compound, system, functional, remark, ionization energy [eV]
PtSSe, 2D sheet, HSE03, doubtful, 6.12
BiSbTe₃, 2D sheet, LDA, -, 5.24
Sb₂S₃, "2D sheet, uniaxial strain of -1.6% parallel to the shortest primitive vector", PBE, -, 5.83
GeSe, "2D sheet, in the unit cell of GeTe", LAK, -, 5.35
HfS₂, 2D sheet, r2SCAN, -, 6.75
SnO, 2D sheet, WC, doubtful: it relaxed to a cell whose proportions differ from the given one's by over 8%, 5.27
CdF₂, "2D sheet, ε = +3.2% along the shortest lattice translation, zero transverse strain", r2SCAN, -, 9.03
GeBiSbSe4, sheet, PBEsol, doubtful, 5.62